Computed values

Task: estimate the GGA-PBEsol result for monoclinic Ag$_3$Al in C2/c.
Answer: DOS near E$_F$ (about ±0.4 eV) 0.288 states/eV per atom

Task: estimate the r2SCAN+D3(BJ)+SOC result for Sn4S5SeTe2 in Pm.
Answer: DOS near E$_F$ (about ±0.4 eV) 0.192 states/eV per atom

Q: What does r²SCAN give for Ni incorporated on the Fe sublattice in orthorhombic FeCoPt$_2$ in Cmmm (substitution level 1/8)?
A: The DOS near E$_F$ (about ±0.4 eV) is 0.639 states/eV per atom, the DOS spin polarization near E$_F$ is -55.81 %, the net magnetic moment of the simulation cell (spin only) is 46.27 Bohr magnetons and the largest on-site spin moment is 3.393 Bohr magnetons.

Q: What does HSEsol give for Ca incorporated on the Sr sublattice (3-fold site) in hexagonal Sr$_5$Bi$_3$ in P6$_3$/mcm (substitution level 1/20)?
A: The DOS near E$_F$ (about ±0.4 eV) is 0.236 states/eV per atom.

Task: estimate the r²SCAN result for rhombohedral Ga$_3$B$_5$N$_7$As in R3m.
Answer: DOS near E$_F$ (about ±0.4 eV) 0.059 states/eV per atom

Q: What does LDA give for Ca3Pt4Ga4 in I-42m?
A: The DOS near E$_F$ (about ±0.4 eV) is 0.340 states/eV per atom.

Q: What does GGA-PBEsol give for AgMnTiS4 in Imma?
A: The DOS near E$_F$ (about ±0.4 eV) is 0.498 states/eV per atom and the largest on-site spin moment is 3.012 Bohr magnetons.

Task: estimate the SG4 result for a neutral Cr vacancy (8-fold site) in Mo4Cr5 in I4/mmm (27-atom cell).
Answer: DOS near E$_F$ (about ±0.4 eV) 0.798 states/eV per atom

Q: What does LDA give for orthorhombic IrRhGe$_4$ in Fddd?
A: The DOS near E$_F$ (about ±0.4 eV) is 0.401 states/eV per atom.

Task: estimate the r²SCAN result for monoclinic Ta$_9$Pd$_{25}$Si$_2$ in Cm (closely spaced impurity pair).
Answer: DOS near E$_F$ (about ±0.4 eV) 0.459 states/eV per atom

Task: estimate the LDA result for Si incorporated on the Ge sublattice (4-fold site) in tetragonal Sr$_2$Pt$_4$AlGe$_3$ in P-4m2 (substitution level 1/12).
Answer: DOS near E$_F$ (about ±0.4 eV) 0.543 states/eV per atom

Q: What does BEEF-vdW give for Rh6B2Sn3Bi2 in P-62m?
A: The DOS near E$_F$ (about ±0.4 eV) is 0.440 states/eV per atom.